Calculated properties

PET-OMat-S (machine-learned potential) gives AgCMn6NZn (P4mm) (m/n superlattice, m = 1, n = 1) a modulus of rigidity (Hill average) of 50.56 GPa, a Hill-averaged Young's modulus of 127.5 GPa and a highest zone-center phonon frequency of the computed cell of 644.9 1/cm.

PET-OMAD-S (machine-learned potential) gives Au2In3Pd2Sn (Pmm2) a modulus of rigidity (Hill average) of 22.58 GPa, a Hill-averaged Young's modulus of 62.82 GPa and a highest zone-center phonon frequency of the computed cell of 178.9 1/cm.

MACE-MPA-0 (machine-learned potential) gives Co4GeHf2Si (P4/mmm) (m/n superlattice, m = 1, n = 1) a modulus of rigidity (Hill average) of 71.62 GPa, a Hill-averaged Young's modulus of 190.4 GPa, a stiffness matrix element C11 of 261.9 GPa, a stiffness matrix element C12 of 136.2 GPa, a stiffness matrix element C13 of 141.8 GPa and a stiffness matrix element C33 of 312.6 GPa.

MEAM (force field) predicts that MnFeCo2Ni2 (P4mm) (1 + 1 superlattice) has a modulus of rigidity (Hill average) of 69.25 GPa, a Hill-averaged Young's modulus of 184.8 GPa, a Voigt-Reuss-Hill Poisson ratio ν_VRH of 0.334, a longitudinal acoustic velocity (polycrystalline average) of 5.742 km s⁻¹, a transverse acoustic velocity vT in polycrystalline form of 2.866 km s⁻¹ and a Debye characteristic temperature from elastic data of 425.8 K.

PET-MAD-S 1.6 (machine-learned potential) predicts that BiGa2In2P2Sb (P3m1) (m/n superlattice, m = 1, n = 1) has a modulus of rigidity (Hill average) of 20.76 GPa, a Hill-averaged Young's modulus of 54.35 GPa, a stiffness matrix element C11 of 67.66 GPa, a stiffness matrix element C12 of 32.12 GPa, a stiffness matrix element C13 of 32.81 GPa and a stiffness matrix element C33 of 104.0 GPa.

PET-OMat-S (machine-learned potential) predicts that CoFeNi (Pmc21) (m/n superlattice, m = 2, n = 2) has a modulus of rigidity (Hill average) of 65.40 GPa, a Hill-averaged Young's modulus of 167.3 GPa, a Voigt-Reuss-Hill Poisson ratio ν_VRH of 0.279, a longitudinal acoustic velocity (polycrystalline average) of 4.959 km s⁻¹, a transverse acoustic velocity vT in polycrystalline form of 2.744 km s⁻¹ and a Debye characteristic temperature from elastic data of 408.6 K. As measured, CoFeNi (Fm-3m) has a Poisson's ratio of 0.35 (polycrystal). As measured, CoFeNi (fcc, Fm-3m) has a shear modulus of 62.1 GPa and a Young's modulus of 162.3 GPa (tensile test).

PET-OMat-S (machine-learned potential) gives C2CrTaTi2 (P63/mmc) a modulus of rigidity (Hill average) of 108.2 GPa, a Hill-averaged Young's modulus of 281.2 GPa, a stiffness matrix element C11 of 401.8 GPa, a stiffness matrix element C12 of 154.6 GPa, a stiffness matrix element C13 of 146.0 GPa and a stiffness matrix element C33 of 411.0 GPa.

PET-OMat-S (machine-learned potential) gives Ni3SSe (P3) (m/n superlattice, m = 3, n = 3) a modulus of rigidity (Hill average) of 45.56 GPa, a Hill-averaged Young's modulus of 120.9 GPa, a Voigt-Reuss-Hill Poisson ratio ν_VRH of 0.327, a longitudinal acoustic velocity (polycrystalline average) of 5.148 km s⁻¹, a transverse acoustic velocity vT in polycrystalline form of 2.612 km s⁻¹ and a Debye characteristic temperature from elastic data of 359.2 K.

PET-OMat-S (machine-learned potential) predicts that Hf2ZrCBN (Pc) (2 + 2 superlattice) has a modulus of rigidity (Hill average) of 147.8 GPa and a Hill-averaged Young's modulus of 359.1 GPa.

PET-OMat-S (machine-learned potential) predicts that CsSnIClBr (Pmmm) (1 + 1 superlattice) has a modulus of rigidity (Hill average) of 8.74 GPa, a Hill-averaged Young's modulus of 22.72 GPa, a highest zone-center phonon frequency of the computed cell of 63.48 1/cm, a Voigt-Reuss-Hill Poisson ratio ν_VRH of 0.300, a longitudinal acoustic velocity (polycrystalline average) of 2.804 km s⁻¹ and a transverse acoustic velocity vT in polycrystalline form of 1.498 km s⁻¹.

MACE-MPA-0 (machine-learned potential) gives Al4BaCaPb2Si2 (P3m1) (m/n superlattice, m = 1, n = 1) a modulus of rigidity (Hill average) of 13.93 GPa, a Hill-averaged Young's modulus of 37.69 GPa, a stiffness matrix element C11 of 64.83 GPa, a stiffness matrix element C12 of 26.33 GPa, a stiffness matrix element C13 of 34.74 GPa and a stiffness matrix element C33 of 64.25 GPa.

PET-OMat-S (machine-learned potential) gives ordered Ta0.5Nb0.5Ga3 (Cmmm) (m/n superlattice, m = 1, n = 1) a modulus of rigidity (Hill average) of 78.26 GPa and a Hill-averaged Young's modulus of 194.2 GPa.

GFN1-xTB (tight binding) predicts that GeSi2 (I41/amd) has a modulus of rigidity (Hill average) of 41.06 GPa, a Hill-averaged Young's modulus of 104.8 GPa, a stiffness matrix element C11 of 139.8 GPa, a stiffness matrix element C12 of 37.73 GPa, a stiffness matrix element C13 of 58.42 GPa and a stiffness matrix element C33 of 115.7 GPa.

PET-OMat-S (machine-learned potential) predicts that Al4AsP2Sb (I-4) has a modulus of rigidity (Hill average) of 38.63 GPa, a Hill-averaged Young's modulus of 97.58 GPa, a stiffness matrix element C11 of 104.1 GPa, a stiffness matrix element C12 of 50.23 GPa, a stiffness matrix element C13 of 51.71 GPa and a stiffness matrix element C33 of 102.2 GPa.

PET-OMAD-S+D3(BJ) (machine-learned potential) gives HfSSe (P-3m1) (m/n superlattice, m = 2, n = 2) a modulus of rigidity (Hill average) of 32.72 GPa, a Hill-averaged Young's modulus of 78.65 GPa, a stiffness matrix element C11 of 121.5 GPa, a stiffness matrix element C12 of 20.51 GPa, a stiffness matrix element C13 of 17.32 GPa and a stiffness matrix element C33 of 62.15 GPa.

PET-OMAD-S (machine-learned potential) predicts that C2HfN2Nb2Ti (P3m1) (m/n superlattice, m = 1, n = 1) has a modulus of rigidity (Hill average) of 131.7 GPa, a Hill-averaged Young's modulus of 338.3 GPa, a stiffness matrix element C11 of 472.6 GPa, a stiffness matrix element C12 of 173.9 GPa, a stiffness matrix element C13 of 134.3 GPa and a stiffness matrix element C33 of 528.0 GPa.

PET-MAD-S 1.6 (machine-learned potential) predicts that HfMgZn4 (Pmma) (m/n superlattice, m = 2, n = 2) has a modulus of rigidity (Hill average) of 48.73 GPa, a Hill-averaged Young's modulus of 123.2 GPa, a Voigt-Reuss-Hill Poisson ratio ν_VRH of 0.264, a longitudinal acoustic velocity (polycrystalline average) of 4.357 km s⁻¹, a transverse acoustic velocity vT in polycrystalline form of 2.467 km s⁻¹ and a Debye characteristic temperature from elastic data of 323.8 K.

PET-MAD-S 1.6 (machine-learned potential) predicts that CuAuAgIn (P4/mmm) (1 + 1 superlattice) has a modulus of rigidity (Hill average) of 19.41 GPa and a Hill-averaged Young's modulus of 54.55 GPa.

SevenNet-l3i5 (machine-learned potential) gives CaPbCl4 (R-3m) (1 + 1 superlattice) a modulus of rigidity (Hill average) of 9.86 GPa, a Hill-averaged Young's modulus of 27.28 GPa, a Voigt-Reuss-Hill Poisson ratio ν_VRH of 0.384, a longitudinal acoustic velocity (polycrystalline average) of 3.659 km s⁻¹, a transverse acoustic velocity vT in polycrystalline form of 1.590 km s⁻¹ and a Debye characteristic temperature from elastic data of 176.9 K.

LAK predicts that AlGaP2 (P-4m2) (1 + 1 superlattice) has a modulus of rigidity (Hill average) of 59.44 GPa, a Hill-averaged Young's modulus of 145.9 GPa, a Voigt-Reuss-Hill Poisson ratio ν_VRH of 0.227, an empirically estimated Vickers hardness of 8.975 GPa, a longitudinal acoustic velocity (polycrystalline average) of 7.307 km s⁻¹ and a transverse acoustic velocity vT in polycrystalline form of 4.341 km s⁻¹.

MACE-MPA-0 (machine-learned potential) predicts that ordered K0.5Na0.5Au (P4/mmm) has a modulus of rigidity (Hill average) of 9.76 GPa, a Hill-averaged Young's modulus of 25.14 GPa, a stiffness matrix element C11 of 22.15 GPa, a stiffness matrix element C12 of 16.83 GPa, a stiffness matrix element C13 of 15.15 GPa and a stiffness matrix element C33 of 46.58 GPa.

PET-OMAD-S (machine-learned potential) predicts that ZrTiTa2W2 (Pmma) (1 + 1 superlattice) has a modulus of rigidity (Hill average) of 63.12 GPa and a Hill-averaged Young's modulus of 170.1 GPa.

MACE-MPA-0 (machine-learned potential) gives Pb2Sn2SeSTe2 (Pm) (1 + 1 superlattice) a modulus of rigidity (Hill average) of 14.27 GPa and a Hill-averaged Young's modulus of 36.69 GPa.

MACE-MPA-0 (machine-learned potential) gives NiPtSi (F-43m) a modulus of rigidity (Hill average) of 50.81 GPa, a Hill-averaged Young's modulus of 138.9 GPa, a stiffness matrix element C11 of 238.5 GPa, a stiffness matrix element C12 of 140.8 GPa, a stiffness matrix element C44 of 52.18 GPa and a highest zone-center phonon frequency of the computed cell of 314.0 1/cm.